DFT results

Calculations on ZrNbGa4 in Cmcm with r2SCAN yield an E_f of -0.48 eV atom⁻¹.
Calculations on the (110) facet of Pb2TiO4 in P4_2/mbc with r2SCAN yield a surface formation energy of 0.38 J m-2.
With r²SCAN+rVV10, we obtain for LiCa3AlAs2S2 in P2/m an atomic volume of 21.7 Å^3/atom.
With r2SCAN, we obtain for TaWSi4 in P6422 a shear elastic modulus of 165 GPa and a Young's modulus of 394 GPa.
Calculations on LiSn2Te3 in P4/mmm with r²SCAN+rVV10 yield an atomic volume of 29.0 Å^3/atom.
With r2SCAN, we obtain for Ni3Cu2Al5 in R-3m an E_f of -0.51 eV atom⁻¹.
With r2SCAN, we obtain for a neutral C vacancy in HfNbC2 in R-3m (C-rich) a formation energy of 0.84 eV.
With RPBE, we obtain for the (001) facet of Ta3Au2 in I4/mmm (slab: large) a RPBE adsorption energy of H of 0.10 eV, a RPBE adsorption energy of Cl of -0.73 eV and a difference in energy of adsorption (H minus Cl) at the GGA-RPBE level of 0.83 eV.
Calculations on SrYTe2 in R-3m with r2SCAN yield an atomic volume of 32.8 Å^3/atom.
With HSE06, we obtain for Ni3GaSb in Pnma a calculated density of 8.81 g/cc and an energy relative to the most stable decomposition products of 9 meV/atom. As measured, Ni3GaSb (ε, hexagonal, P63/mmc) has a density of 8.56 g/cm³ (calculated from lattice parameters, X-ray density).
With r2SCAN, we obtain for Al2Mo3O12 in R-3c a self-trapping energy E_ST of a hole of 0.44 eV and a self-trapped hole (STH) level above E_v of 1.30 eV.
Calculations on HgIn2Te2 in P21/m with r²SCAN+rVV10 yield a magnetic moment of 0.00 Bohr magnetons per atom.
Calculations on MoO(PO4) in P4/n with r²SCAN+U yield a shear elastic modulus of 47 GPa and a Young's modulus of 109 GPa.
With r2SCAN, we obtain for double perovskite Ba2YSbO6 in Fm-3m a magnetic moment of 0.00 Bohr magnetons per atom.
With r²SCAN+rVV10, we obtain for Ca2Ir in Fd-3m an atomic volume of 31.8 Å^3/atom.
Calculations on Li2Ba2CdTe3F2 in Imm2 with r2SCAN yield an E_f of -2.16 eV atom⁻¹.
With r2SCAN, we obtain for the (10-12) facet of Ir3Be2Al in P-3m1 an E_vac − E_F of 4.60 eV.
With r²SCAN+rVV10, we obtain for Ag5Bi4S9 in I4/mmm a calculated density of 7.13 g/cc, an energy relative to the most stable decomposition products of 43 meV/atom, a cohesive energy of 3.25 eV atom⁻¹ and an electronic density of states at the Fermi level N(E_F) of 0.31 per eV per atom.
Calculations on the (213) facet of Zr9S2 in I4_1/amd with r2SCAN yield a surface formation energy of 1.70 J m-2.
Calculations on CsSc3Te4 in P-3m1 with PBEsol yield a calculated density of 5.46 g/cc, an energy relative to the most stable decomposition products of 7 meV/atom and an electronic density of states at the Fermi level N(E_F) of 0.39 per eV per atom.
Calculations on Hf5BN4 in I4/m with r2SCAN yield an E_f of -1.72 eV atom⁻¹.
With r2SCAN, we obtain for ScCuSb in R3m an incompressibility of 89 GPa.
With r2SCAN, we obtain for the (30-31) surface of CaNi2Zn3 in P6/mmm (no spin) a surface formation energy of 1.29 J m-2.
With r2SCAN, we obtain for ordered Sr0.5Ca0.5O2 in C2 an E_f of -2.11 eV atom⁻¹.